Calculated properties

Q: What does optB88-vdW//rev-vdW-DF2 give for Al(CH3CH(CH2)CH3)3 adsorbed on Al/Ni-terminated NiAl(110) precovered with 3.0 (EtCp) per nm² (periodic surface cell of 1.64 square nanometres) (remark: the same calculation in rev-vdW-DF2 missed its lab check on clean surfaces; an adsorbed state may be short-lived; it binds differently on the clean surface)?
A: The change in adsorption energy from the clean surface (positive if weaker) is 0.18 eV.

Q: What does PBEsol on HSE06 geometries give for Se on P's site next to a vacancy of P in zinc-blende InP in F-43m (charge +1, spin 1/2, about C1 symmetry, nucleus: Se with 4 In at 2.67 to 3.10 Å, part of the defect, 6.17 Å from the atom with the most spin) (remark: this charge is never the stable one)?
A: The net spin on the atom (in its Voronoi cell) is 0.019 electrons.

Q: What does r²SCAN give for Mg-for-Co substitution at the coincidence-site-lattice interface of CoSi2(111) (Si-terminated) and TaN(0001) (WC-type, N-terminated) (1 solute per 0.86 nm², 7:12 surface unit cell match, twist angle 10.9°, TaN strain -2.2% and -2.2%) (remark: this method missed its lab check; an idealized interface, with no sites tried inside the TaN; may depend strongly on the coverage; a lower structure may exist; the clean interface may be only metastable; the conductor would break within itself first; the fracture surfaces are metastable)?
A: The Rice-Wang change in the work of separation per solute atom (negative if embrittling) (solute on the TaN fracture surface) is -1.05 eV and the change in the work of separation per area (solute on the TaN fracture surface) is -0.20 J/m².

Task: estimate the RPBE on rescaled r2SCAN geometries result for an isolated 0.66 nm thick (100) slab of cobalt monosilicide in #198 (12-atomic-layer slab, both surfaces Co/Si-terminated and cut 0.87 Å above the next Co/Si layer, ordered Cl adlayer on the top surface at 5.2 atoms/nm²) (remark: a lower magnetic state may have been missed; functionals differ widely on its moments).
Answer: largest atomic magnetic moment 0.66 μB, lowest atomic magnetic moment (negative if opposed to the largest) -0.37 μB and net sum of the atomic magnetic moments (per 13-atom cell) 0.90 μB

Q: What does rev-vdW-DF2 give for Ni in place of one Ti atom 4.5 Å below the Ti(0001) surface (remark: this method missed its lab check on pure metals; magnetic, but relaxed without spin)?
A: The substitution energy (Ni taken from ferromagnetic solid Ni, Ti returned to solid Ti) is -0.27 eV.

Q: What does PBEsol ΔSCF on r2SCAN+rVV10 geometries give for a C atom (in C8H19N2Ta; bonded to 3 H and C; one of 5 alike) of the adsorbed product of the step O-H* + O-Ta(NtBu)(NEt2)2* → (O)2Ta(NtBu)(NEt2)* + HNEt2 (earlier: Ta(NtBu)(NEt2)3 binds at O-H and loses NEt2 as HNEt2) on amorphous InGaZnO4 with 6.9 OH groups/nm² (adsorbate coverage of 0.86 per nm²) (remark: not checked against measurements; one small patch, and a learned potential made the glass; the surface is metastable, as it has a lower form; the product may have lower forms)?
A: The core-level C 1s binding-energy shift (relative to C bonded to 3 H and C in gaseous Ta(NtBu)(NEt2)3, C-C 1.53 Å) is -0.85 eV.

Task: estimate the PBE0-D3(BJ) on r2SCAN+rVV10 geometries result for the reaction Si-Si + HBr → Si-Br + H-Si of one molecule with one Si-Si bond in a-SiOₓ (x = 1.75, Si40O70 model) (one bond of length 2.3 Å picked for a low product, attacked Si linked to 3 O and 1 Si, leaving Si linked to 3 O and 1 Si making 110°, 110° and 111° with the bond) (remark: the same calculation in r2SCAN+rVV10 missed its lab check on reaction energies; the glass is a bond-switching model).
Answer: reaction energy (from the free gas and the empty glass, negative if favourable) -0.71 eV

Q: What does HSE06 on r2SCAN+rVV10 geometries give for wurtzite GaN alloyed with Sr and Zr at 4.17% and 4.17% of the cation sites, respectively (zero pressure, single Ga44Sr2Zr2N48 SQS realization, uniform (no nucleation or domain walls) switching through the layered hexagonal structure) (remark: not checked against measurements)?
A: The switching barrier is 429.9 meV per formula unit.

Q: What does r2SCAN on HSE06 geometries give for substitutional W in cubic diamond (carbon) (charge -1, spin 1/2, about D2d symmetry, nucleus: C with 4 C at 1.50 to 1.56 Å, 2.6 Å from the atom with the most spin, mean of 8 alike)?
A: The net spin on the atom (in its Voronoi cell) is 0.010 electrons.

Q: What does detailed balance with unit sticking on r2SCAN+rVV10//rev-vdW-DF2 give for Al(CH2CHCH2)I2 on the Al-terminated (10-11) surface of Ni2Al3 (remark: the same calculation in rev-vdW-DF2 missed its lab check on binding energies)?
A: The log10 of the desorption rate constant in s⁻¹ (200 °C) is -16.1, the log10 of the desorption rate constant in s⁻¹ (300 °C) is -9.9 and the log10 of the desorption rate constant in s⁻¹ (400 °C) is -5.6.

Q: What does r2SCAN+rVV10 give for the reaction O-GaEt(OH)* + H2O → O-Ga(OH)2* + C2H6 (co-reactant's ligand exchange; following O-H* + GaEt3 → O-GaEt2* + C2H6 and then O-GaEt2* + H2O → O-GaEt(OH)* + C2H6; the grafted Ga is bonded to one O and one OH of the surface) on α-cristobalite SiO2(101) with 4.9 single silanols per nm² (1.63 nm² cell)?
A: The highest occupied level of the slab (before the step, relative to vacuum) is -6.84 eV, the lowest unoccupied level of the slab (before the step, relative to vacuum) is -1.29 eV, the highest occupied level of the slab (after the step, with any gaseous product gone, relative to vacuum) is -7.26 eV and the lowest unoccupied level of the slab (after the step, with any gaseous product gone, relative to vacuum) is -1.97 eV.

Q: What does PBEsol ΔSCF on r2SCAN geometries give for a Ge atom occupying a Ga lattice site paired with an As atom occupying a N lattice site in wurtzite gallium nitride (charge +1, atom: As with 1 Ge at 2.24 Å and 3 Ga at 2.27 to 2.28 Å, part of the defect) (remark: such values missed their lab check)?
A: The core-level As 3d binding-energy shift (relative to As on Ga's site at charge +2) is -3.88 eV.

Q: What does r2SCAN+rVV10 give for a shorted capacitor of wurtzite Ga0.67Sc0.33N (0001) between Ru-ended RuAl(001) electrodes (8 cation planes thick, ordered alloy with zigzag chains of the rarer cation, CsCl-type RuAl strained to fit the film, single domain) (remark: the same calculation in HSE06 missed its lab check; an interface reacted)?
A: The electron barrier (interface that the polarization points away from) is 1.74 eV, the electron barrier (interface that the polarization points toward) is 1.18 eV, the hole barrier (interface that the polarization points away from) is 1.73 eV and the hole barrier (interface that the polarization points toward) is 2.29 eV.

Q: What does r2SCAN+rVV10 with HSE06 band edges give for a Co atom occupying a Sb lattice site in rhombohedral antimony telluride in #166 (at the chemical-potential limit giving the lowest formation energy, Δμ(Co) = -0.37 eV, Δμ(Sb) = -0.14 eV (elemental references)) (remark: an unsure finite-size correction; not checked against measurements)?
A: The formation energy with Fermi level at valence band top (charge -1) is 1.02 eV, the formation energy with Fermi level at valence band top (charge -2) is 1.19 eV and the formation energy with Fermi level in mid gap is 0.76 eV.

Q: What does r2SCAN ΔSCF on r2SCAN+rVV10 geometries give for an N atom (in C4H12N2Si; bonded to 2 C and Si, and to Ir of the surface) of reacted SiH2(NMe2)2 (split into C4H12N2Si (on Ir and O), H (on O) and H (on Ir)) on O-covered Ir(111) (0.25 ML, fcc sites, 2×2) (adsorbate coverage of 0.98 per nm²) (remark: its lab check passed, but had no case like this; other products may be lower)?
A: The core-level N 1s binding energy (from the Fermi level, calibrated to one measured line) is 398.80 eV.

Q: What does TASK give for a regular Si–Si bond with a single additional H atom, near the SiO2/Si-strained Si0.5Ge0.5(001) interface (1.6 Å deep in Si0.5Ge0.5, measured from interface 1) (remark: one site in one model; a metastable level in HSE06; its depth differs with its charge; the same calculation in HSE06 missed its lab check)?
A: The transition level above valence band of Si0.5Ge0.5 (+1/0) is 0.35 eV and the transition level above valence band of Si0.5Ge0.5 (0/-1) is 0.04 eV.

Task: estimate the r2SCAN+rVV10 result for the oxygen vacancy near the interface between nitrided SiO2 and the polar faces of 4H-SiC (2.3 Å into the amorphous SiO2 from interface 1, the Si face, (0001), of 4H-SiC against nitrided SiO2, total charge 0, reaction: among the atoms of Si-Si + HF, a step that breaks Si-Si and F-H and forms Si-H, Si-H and Si-F) (remark: one path at one site in one model; not checked against measurements).
Answer: reaction energy (final less initial state) 0.18 eV

Q: What does DFT-LDA give for (Zn, Sb) co-doped anatase TiO2 (4 Zn_Ti + 8 Sb_Ti in 12 f.u.) (lowest-energy ordering found, mechanically free, monoclinic Cm, ideal anatase axes chosen so that a ≤ b) (remark: the same calculation in PBEsol on the r2SCAN+rVV10 structure missed its lab check; the gap is narrow, which makes responses unsure)?
A: The optical permittivity along a is 4.51, the optical permittivity along b is 4.59 and the optical permittivity along c is 4.41.

Task: estimate the optB88-vdW on rev-vdW-DF2 geometries result for an ordered monolayer of the alkene C14H25F3 (Ge-H* + R-CH=CH2 → Ge-CH2CH2R*, R = 12,12,12-trifluorododecyl) on H:Ge(100)-(2×1) with one Ge–H bond per dimer atom (molecules packed at 3.13 per nm², 2 to a cell) (remark: this kind of calculation missed its lab check; such changes were mostly too negative).
Answer: change in work function on coating (the step in the vacuum level, with no band bending) 0.36 eV

Q: What does r2SCAN ΔSCF on r2SCAN+rVV10 geometries give for an N atom (in C4H13N2Si; bonded to 2 C and Si, and to Zr of the surface) of the adsorbed product of the step O-H* + SiH(NMe2)3 → O-SiH(NMe2)2* + HNMe2 on hydroxyl-covered monoclinic ZrO2(-111) with a bridging OH density of 4.5 × 10¹⁴ cm⁻² (adsorbate coverage of 0.75 per nm²) (remark: its lab check passed, but had no case like this; the product may have lower forms)?
A: The core-level N 1s binding energy (from the vacuum level of the adsorbate-free surface, calibrated to one measured line) is 403.77 eV.

Q: What does dielectric-dependent r2SCAN hybrid on r2SCAN geometries give for Si substituting for Ga at an undissociated screw dislocation in gallium arsenide in #216 (Burgers vector 1/2⟨110⟩, line along ⟨110⟩, core structure: glide set, reconstructed with a double period, one defect per 16.0 Å of line) (remark: the same calculation in r2SCAN missed its lab check in Si)?
A: The binding energy to the dislocation (positive if they attract, Fermi level at mid-gap, charge 0 at the core and +1 in the bulk) is 0.32 eV.

Task: estimate the HSE result for a Ru atom occupying a Ti lattice site in tetragonal strontium titanate (charge +2, spin 1, about C1 symmetry, nucleus: Ru with 6 O at 1.86 to 1.97 Å, part of the defect and with the most spin) (remark: transition-metal guests' couplings missed their lab check; some of the distortion may be the host's own; the orbital term is left out, and may be large).
Answer: principal ¹⁰¹Ru hyperfine value (smallest in size) 37.2 MHz, principal ¹⁰¹Ru hyperfine value (middle in size) 83.4 MHz, principal ¹⁰¹Ru hyperfine value (largest in size) 83.5 MHz and core-polarization part of the isotropic ¹⁰¹Ru hyperfine coupling 20.3 MHz

Task: estimate the r²SCAN result for a S atom occupying a C lattice site paired with a S atom occupying a C lattice site in 4H-silicon carbide in #186 (4H polytype, charge 0, Cs symmetry, atom: the defect's S, with 4 Si as neighbours).
Answer: single-atom (Einstein) wavenumber (stiffest axis, with all other atoms held) 410 cm-1, single-atom (Einstein) wavenumber (middle axis, with all other atoms held) 398 cm-1 and single-atom (Einstein) wavenumber (softest axis, with all other atoms held) 364 cm-1

Q: What does HISS give for a Zr atom occupying a Hf lattice site paired with a La atom occupying a Hf lattice site in monoclinic hafnium oxide (M_tot = 1 μ_B at q = 0, M_tot = 0 μ_B at q = -1)?
A: The mass-weighted displacement ΔQ between the charge states (0/-1) is 3.61 amu^½ Å and the largest displacement of an atom between the charge states (0/-1) is 0.25 Å.